TaMgBiO6 (P4_2nm) / HSE06 hybrid DFT / calculated minimum direct energy gap 2.68 eV
MoIn2O6 (P321) / HSE06 hybrid DFT / calculated minimum direct energy gap 3.39 eV
barium metaniobate (P-1) / r2SCAN meta-GGA / shear modulus 30 GPa / Young's modulus 82 GPa
Fe4Ir3Al (P21/m) / r2SCAN meta-GGA / E_f -0.33 eV per atom